r2SCAN predicts that La substituting for Y (8-fold site) in Y5Ge3O [P63/mcm] (1 in 20) has a DOS within ~0.4 eV of E_F of 0.381 states/eV per atom.

HISS gives a Cu_Au center in cubic Au₃In₄ [I4̄3d, #220] (1 in 12) (remark: doubtful) a DOS within ~0.4 eV of E_F of 0.233 states/eV per atom.

rMS-RPBEl predicts that a neutral Hᵢ center in tetragonal ordered Hf₀.₅Ti₀.₅Al [P4/mmm, #123] (32-atom cell) has a DOS within ~0.4 eV of E_F of 0.720 states/eV per atom.

r2SCAN predicts that a neutral Oᵢ center in tetragonal VAu [P4/nmm, #129] (32-atom cell) has a DOS within ~0.4 eV of E_F of 0.937 states/eV per atom.

PBEsol predicts that a Mo_V center in tetragonal Nb₂VRh [P4₂/mmc, #131] (1 in 8) has a DOS within ~0.4 eV of E_F of 1.035 states/eV per atom.

BEEF-vdW predicts that tetragonal TiNbAl₂ [P4/mmm, #123] has a DOS within ~0.4 eV of E_F of 0.710 states/eV per atom.

SCAN+rVV10 predicts that a Hf_Ti center (site 1 of 2) in orthorhombic ordered Zr₀.₂₅Ti₀.₇₅N [Pmmm, #47] (1 in 12) has a DOS within ~0.4 eV of E_F of 0.385 states/eV per atom.

SOGGA11 gives orthorhombic Ti₃AuC [Cmcm, #63] a DOS within ~0.4 eV of E_F of 0.770 states/eV per atom.

HSE06 gives a Ta_Hf center in rhombohedral HfPd₄Al₃ [R3̄m, #166] (1 in 4) a DOS within ~0.4 eV of E_F of 0.352 states/eV per atom.

SCAN+rVV10 predicts that an O_N center (site 2 of 2) in hexagonal Hf₄InN₃ [P6₃/mmc, #194] (1 in 18) has a DOS within ~0.4 eV of E_F of 0.271 states/eV per atom.

r²SCAN+SOC gives MoRh2 [Cmcm] a DOS within ~0.4 eV of E_F of 0.757 states/eV per atom.

HSE06 predicts that Ni9Ge2As [P4/mmm] (remark: doubtful: the average over energy may be far from the value at the Fermi level itself, and can even change the other way) has a DOS within ~0.4 eV of E_F of 0.323 states/eV per atom.

HSE06 gives triclinic Hf₂Nb₁₆C₁₅ [P1, #1] (far pair) a DOS within ~0.4 eV of E_F of 0.257 states/eV per atom.

HSE06 predicts that a neutral v_As center (site 4 of 5) in monoclinic Ga₃Al₃NAs₅ [Pm, #6] (24-atom cell) has a DOS within ~0.4 eV of E_F of 0.088 states/eV per atom.

r2SCAN predicts that a neutral v_Au center in trigonal NiAu₂Sb₆ [P3̄1m, #162] (27-atom cell) has a DOS within ~0.4 eV of E_F of 0.431 states/eV per atom.

r²SCAN+SOC gives a neutral v_Mo center (site 1 of 2) in trigonal ZrWMo₂S₈ [P3m1, #156] (36-atom cell) (remark: doubtful: the cells may differ in a second way, such as a distortion that only some of them made, so their differences needn't come from the stated change) a DOS within ~0.4 eV of E_F of 0.170 states/eV per atom.

AM05 gives monoclinic HfW₂TiSi₄ [Pm, #6] a DOS within ~0.4 eV of E_F of 0.448 states/eV per atom.

HSE06 gives rhombohedral Ta₄Mo₃ [R3m, #160] a DOS within ~0.4 eV of E_F of 0.721 states/eV per atom.

PBEsol gives a Si_Ga center in rhombohedral Mn₃GaC [R3̄m, #166] (1 in 7) a DOS within ~0.4 eV of E_F of 0.847 states/eV per atom, a DOS spin polarization near E_F of -26.35 %, a total magnetization of the cell of 26.01 Bohr magnetons and a maximum local spin moment of 1.248 Bohr magnetons.

rMS-RPBEl gives trigonal Ir₃Co₅Ni₂ [P3m1, #156] a DOS within ~0.4 eV of E_F of 1.070 states/eV per atom, a DOS spin polarization near E_F of -33.02 % and a maximum local spin moment of 1.891 Bohr magnetons.

BEEF-vdW predicts that a neutral v_O center (3-fold site) in rhombohedral ScBiRu₂O₆ [R3, #146] (30-atom cell) (remark: doubtful: the average over energy may be far from the value at the Fermi level itself, and can even change the other way) has a DOS within ~0.4 eV of E_F of 0.711 states/eV per atom.

PBEsol gives an Ir_Co center in cubic NbRuCo₄ [F4̄3m, #216] (1 in 16) a DOS within ~0.4 eV of E_F of 1.371 states/eV per atom, a DOS spin polarization near E_F of -35.37 %, a total magnetization of the cell of 21.28 Bohr magnetons and a maximum local spin moment of 1.383 Bohr magnetons.

HISS predicts that monoclinic ScFe₅Ga₇ [Cm, #8] has a DOS within ~0.4 eV of E_F of 0.260 states/eV per atom, a DOS spin polarization near E_F of -21.74 % and a maximum local spin moment of 3.063 Bohr magnetons.

r2SCAN gives tetragonal Zr₄NbC₅ [I4/mmm, #139] a DOS within ~0.4 eV of E_F of 0.205 states/eV per atom.

PBEsol gives orthorhombic LaRuIn₄ [Pmma, #51] a DOS within ~0.4 eV of E_F of 0.473 states/eV per atom, a G_VRH of 39.95 GPa, a modulus of elasticity (Hill average) of 103.2 GPa, a ν (Hill average) of 0.291, a speed of sound (longitudinal, polycrystalline) of 4.003 km s⁻¹ and a transverse wave speed c_T in a polycrystalline solid of 2.174 km s⁻¹.

r²SCAN+SOC predicts that rhombohedral ordered Ta₀.₇₅Nb₀.₂₅C [R3̄m, #166] has a DOS within ~0.4 eV of E_F of 0.313 states/eV per atom.

N12 gives a Fe_Mn center in orthorhombic Mn₂ZrCSi [Cmcm, #63] (1 in 12) a DOS within ~0.4 eV of E_F of 0.746 states/eV per atom, a DOS spin polarization near E_F of -6.90 %, a total magnetization of the cell of 9.932 Bohr magnetons and a maximum local spin moment of 1.011 Bohr magnetons.

optPBE-vdW gives a Nb_Ti center in tetragonal TiPd₂Zn [I4/mmm, #139] (1 in 8) (remark: doubtful: the average over energy may be far from the value at the Fermi level itself, and can even change the other way) a DOS within ~0.4 eV of E_F of 0.783 states/eV per atom.

HSE12s predicts that a Co_Ni center in orthorhombic NiBiTe [Pmn2₁, #31] (1 in 8) has a DOS within ~0.4 eV of E_F of 0.407 states/eV per atom.

rVV10 gives a Sb_Pt center (site 1 of 2) in trigonal TiPt₃Te₈ [P3̄m1, #164] (1 in 12) a DOS within ~0.4 eV of E_F of 0.535 states/eV per atom.

r²SCAN+SOC gives a Li_Zn center (6-fold site) in cubic Zr₃Zn₃N [Fd3̄m, #227] (1 in 12) a DOS within ~0.4 eV of E_F of 0.651 states/eV per atom.

HSE06 predicts that a Se_S center (next to 2 La and 4 Y) in rhombohedral La₃Y₅S₈ [R3̄m, #166] (1 in 16) has a DOS within ~0.4 eV of E_F of 0.398 states/eV per atom.